DFT results

Calculations on a (1 0 0)-oriented surface of MgO6Zn5 in C2/m (thickness t = 19.1 Å) with LDA yield a VBM depth below vacuum of 5.48 eV.
With r²SCAN+D3(BJ), we obtain for Hf substituting for Y in NaYPO4F in C2/m (1 in 4) a cell spin magnetic moment of 1 μB.